{"compound": "C_O with an additional H near the a-SiO2/a-InGaZnO4 interface, model 2", "system": "a-InGaZnO4 side of interface 1, d = 6.6 Å", "method": "DFT (r2SCAN)", "remark": "one site in one model; includes a wider rearrangement of the stack; an unsure charge correction; the passivant doesn't stay bonded at the defect; binding against interstitial H probably comes from the glass's unlike sites, not an attraction; its depth differs with its charge; not checked against measurements", "binding energy (positive if bound) relative to interstitial H 5.0 Å into the amorphous InGaZnO4, Fermi level at mid-gap of amorphous InGaZnO4 [eV]": 0.47}